DFT results

* Al₃Co [Cmcm], neutral vacant Al site (12-fold site), simulation box of 24 atoms: HSE06 hybrid DFT (remark: doubtful: the cells may be in different spin or electronic states, so their differences needn't come from the stated change) mean density of states in a window of roughly ±0.4 eV centred on EF 0.201 states/eV per atom
* Ir₂NbTiY [I4̄m2], Ir-site Ni, 1 in every 10 substituted: BEEF-vdW mean density of states in a window of roughly ±0.4 eV centred on EF 0.717 states/eV per atom